DFT results

When W3CrB8 in P3m1 is calculated with SevenNet-l3i5 (machine-learned potential), the lowest optical phonon at the zone centre (negative if imaginary) is 63.95 cm⁻¹. When a nanosheet of SnS (tin(II) sulfide) (uniaxial ε = +0.8% along the shortest lattice translation) is calculated with PET-OMat-S (machine-learned potential), the lowest optical phonon at the zone centre (negative if imaginary) is 51.14 cm⁻¹. We ran LDA on Na3PS4 (sodium thiophosphate) in P-42_1c (at 3 GPa) and found that its lowest optical phonon at the zone centre (negative if imaginary) is 18.29 cm⁻¹ and its mean electronic relative permittivity is 4.865. We ran PBE on ordered Cd0.5Zn0.5S in P-4m2 and found that its lowest optical phonon at the zone centre (negative if imaginary) is 69.60 cm⁻¹, its mean electronic relative permittivity is 6.125 and its long-wavelength refractive index (mean over directions) is 2.475. When MgMnO2 in R-3m is calculated with rigid-ion Morse (force field) (remark: not the ground state), the lowest optical phonon at the zone centre (negative if imaginary) is 195.6 cm⁻¹. We ran PBEsol on hcp titanium (+1% equibiaxial strain in (0001), other strain components zero) and found that its lowest optical phonon at the zone centre (negative if imaginary) is 125.2 cm⁻¹. We ran r2SCAN+rVV10 on AgAu3O2 in R-3m and found that its lowest optical phonon at the zone centre (negative if imaginary) is 52.32 cm⁻¹. When 2H-tungsten diselenide ((0001) biaxial strain, ε = +2.4%) is calculated with PET-OMat-S+D3(BJ) (machine-learned potential), the lowest optical phonon at the zone centre (negative if imaginary) is 21.18 cm⁻¹. When Sb2Te3 in Pnma is calculated with PBE+D3(BJ), the lowest optical phonon at the zone centre (negative if imaginary) is 12.08 cm⁻¹. When a nanosheet of GeSe (germanium monoselenide) (under an in-plane biaxial strain of +1.5%) is calculated with PBEsol, the lowest optical phonon at the zone centre (negative if imaginary) is 70.77 cm⁻¹. When CdHg2Zn2Te5 in Imm2 (+0.75% uniaxial strain along [100]) is calculated with Stillinger-Weber (force field), the lowest optical phonon at the zone centre (negative if imaginary) is 33.25 cm⁻¹. When ZrSSe in C2/m ([010] axis strained uniaxially by -0.75%) is calculated with PBE+D3(BJ), the lowest optical phonon at the zone centre (negative if imaginary) is 65.84 cm⁻¹. When Na6Se2O8FCl in Fm-3m is calculated with SevenNet-l3i5 (machine-learned potential), the lowest optical phonon at the zone centre (negative if imaginary) is 54.81 cm⁻¹. We ran PBEsol on Cu2InAlO4 in C2/m and found that its lowest optical phonon at the zone centre (negative if imaginary) is 105.1 cm⁻¹. We ran SevenNet-l3i5 (machine-learned potential) on ZrMoN2 in P-6 and found that its lowest optical phonon at the zone centre (negative if imaginary) is 71.51 cm⁻¹. We ran PET-MAD-S 1.6 (machine-learned potential) on TlGaF4 in I-4m2 and found that its lowest optical phonon at the zone centre (negative if imaginary) is -56.52 cm⁻¹. When Zr3SiO8 in P-43m is calculated with PBEsol, the lowest optical phonon at the zone centre (negative if imaginary) is 129.9 cm⁻¹, the mean electronic relative permittivity is 5.099, the long-wavelength refractive index (mean over directions) is 2.258 and the birefringence (extraordinary less ordinary index) is 0.000. We ran MACE-MPA-0 (machine-learned potential) on CuAu-ordered In0.5Ga0.5Sb ([100] axis strained uniaxially by -2.4%) and found that its lowest optical phonon at the zone centre (negative if imaginary) is 46.68 cm⁻¹. When Mg6HgS7 in R-3m is calculated with MACE-MPA-0 (machine-learned potential), the lowest optical phonon at the zone centre (negative if imaginary) is -44.19 cm⁻¹. We ran MACE-MPA-0 (machine-learned potential) on L10 PdZn in P4/mmm (+1% uniaxial strain along [100]) and found that its lowest optical phonon at the zone centre (negative if imaginary) is 149.4 cm⁻¹. We ran MACE-MPA-0 (machine-learned potential) on CaHfFe4 in F-43m and found that its lowest optical phonon at the zone centre (negative if imaginary) is 103.5 cm⁻¹. Experimentally, SrF2 (Fm-3m) has an electronic permittivity of 2.08 (square of refractive index, labelled sodium D line). We ran PBE+D4 on cubic SrF2 in Fm-3m and found that its lowest optical phonon at the zone centre (negative if imaginary) is 206.6 cm⁻¹ and its mean electronic relative permittivity is 2.227. We ran SevenNet-l3i5 (machine-learned potential) on ordered NaTa0.5Nb0.5O3 in R3 and found that its lowest optical phonon at the zone centre (negative if imaginary) is 71.31 cm⁻¹. We ran PBE on Zr2HfO6 in P-3m1 and found that its lowest optical phonon at the zone centre (negative if imaginary) is 87.59 cm⁻¹. We ran PBEsol on hexagonal diamond silicon ([1-100] axis strained uniaxially by -1%) and found that its lowest optical phonon at the zone centre (negative if imaginary) is 93.41 cm⁻¹. We ran CHGNet 0.3.0 (machine-learned potential) on MnS (manganese(II) sulfide) in P6_3/mmc (remark: not the ground state) and found that its lowest optical phonon at the zone centre (negative if imaginary) is -74.24 cm⁻¹. When CsI (cesium iodide) in Fm-3m ((001) biaxial strain, ε = +3%) is calculated with PBEsol, the lowest optical phonon at the zone centre (negative if imaginary) is 46.68 cm⁻¹. When AlN (P63mc) is measured, the electronic permittivity is 4.6 and the refractive index is 2.2. When layered hexagonal AlN in P63/mmc is calculated with PBE, the lowest optical phonon at the zone centre (negative if imaginary) is 182.1 cm⁻¹, the mean electronic relative permittivity is 4.692, the long-wavelength refractive index (mean over directions) is 2.166 and the birefringence (extraordinary less ordinary index) is 0.112. We ran PET-OMat-S+D3(BJ) (machine-learned potential) on tetradymite-type Sb2SeTe2 (+1.6% equibiaxial strain in (0001), other strain components zero) and found that its lowest optical phonon at the zone centre (negative if imaginary) is 41.63 cm⁻¹. We ran MACE-MPA-0 (machine-learned potential) on a nanosheet of ordered TiSe1.5S1.5 (remark: doubtful) and found that its lowest optical phonon at the zone centre (negative if imaginary) is 47.85 cm⁻¹. When ordered In0.5Ga0.5Se in P-3m1 (+2.4% equibiaxial strain in (0001), other strain components zero) is calculated with PBE+D3(BJ), the lowest optical phonon at the zone centre (negative if imaginary) is 14.75 cm⁻¹. We ran PET-OMat-S (machine-learned potential) on La2Mg17 in R-3m and found that its lowest optical phonon at the zone centre (negative if imaginary) is 61.52 cm⁻¹.